aqueous conversion of [Mn(HNO3)(OH)(H2O)4]²⁺ (octahedral, quintet, ligand bound by 1 O, protonated at O) to [Mn(NO3)(H2O)5]²⁺ (octahedral, quintet, ligand bound by 1 O), balanced by liquid water; ligand, in any protonation state: nitrate / LC-ωPBE-D3(BJ)/SMD//B3LYP-D4 with no outer waters (remark: not checked against measurements) / ΔG°(25 °C) -6.7 kJ mol⁻¹
aqueous conversion of [Fe(C7H5O2)(H2O)5]²⁺ (octahedral, sextet, ligand bound by 1 carboxyl O) to [Fe(C7H5O2)(H2O)4]²⁺ (octahedral, sextet, ligand bound by 2 carboxyl O), balanced by liquid water; ligand, in any protonation state: benzoate / PBE0-D3(BJ)/SMD//B3LYP-D4 with no outer waters (remark: not checked against measurements) / ΔG°(25 °C) 12.6 kJ mol⁻¹
aqueous conversion of [Pb(C2HO4)(H2O)2]⁺ (distorted seesaw, singlet, ligand bound by 2 carboxyl O, protonated at carboxyl O) to [Pb(C2HO4)(H2O)3]⁺ (square pyramidal, singlet, ligand bound by 2 carboxyl O, protonated at carboxyl O), balanced by liquid water; ligand, in any protonation state: oxalate / ωB97M-V/SMD//B3LYP-D4 with no outer waters (remark: not checked against measurements) / ΔG°(25 °C) 14.4 kJ mol⁻¹
aqueous conversion of [Sn(SO4)2]²⁻ (distorted pyramidal, with the ion at the apex, singlet, ligand bound by 4 sulfuryl O) to [Sn(SO4)2(H2O)2]²⁻ (seesaw, singlet, ligand bound by 2 sulfuryl O), balanced by liquid water; ligand, in any protonation state: sulfate / r²SCAN-D4/SMD//B3LYP-D4 with no outer waters (remark: not checked against measurements) / ΔG°(25 °C) -10.6 kJ mol⁻¹
aqueous conversion of [Zn(CH2N5)(OH)(H2O)3] (distorted trigonal bipyramidal, singlet, ligand bound by 1 ring N) to [Zn(CH3N5)(OH)2(H2O)] (tetrahedral, singlet, ligand bound by 1 ring N, protonated at ring N), balanced by liquid water; ligand, in any protonation state: 5-aminotetrazolate / PBE0-D3(BJ)/SMD//B3LYP-D4 with no outer waters (remark: not checked against measurements) / ΔG°(25 °C) 5.0 kJ mol⁻¹
the aqueous conversion of [La(C2H4NO2)(OH)(H2O)7]⁺ (tricapped trigonal prismatic, singlet, ligand bound by 1 carboxyl O) to [La(C2H4NO2)(OH)(H2O)6]⁺ (dodecahedral, singlet, ligand bound by 1 carboxyl O), balanced by liquid water; ligand, in any protonation state: glycinate / ωB97M-V/SMD//B3LYP-D4 with no outer waters (remark: not checked against measurements) / ΔG°(25 °C) -3.3 kJ mol⁻¹
aqueous conversion of [TeO(C6H5O7)(OH)3]²⁻ (octahedral, singlet, ligand bound by 1 alcohol O and 1 carboxyl O, protonated at carboxyl O) to [TeO(C6H4O7)(OH)2]²⁻ (octahedral, singlet, ligand bound by 1 alcohol O and 2 carboxyl O), balanced by liquid water; ligand, in any protonation state: citrate / LC-ωPBE-D3(BJ)/SMD//B3LYP-D4 with no outer waters (remark: not checked against measurements) / ΔG°(25 °C) 9.6 kJ mol⁻¹
aqueous conversion of [Fe(C5H11NO2S)(OH)(H2O)4]²⁺ (octahedral, sextet, ligand bound by 1 carboxyl O, protonated at amine N) to [Fe(C5H11NO2S)(OH)(H2O)3]²⁺ (octahedral, sextet, ligand bound by 1 carboxyl O and 1 thioether S, protonated at amine N), balanced by liquid water; ligand, in any protonation state: L-methioninate / PBE0-D3(BJ)/SMD//B3LYP-D4 with no outer waters (remark: not checked against measurements) / ΔG°(25 °C) -1.8 kJ mol⁻¹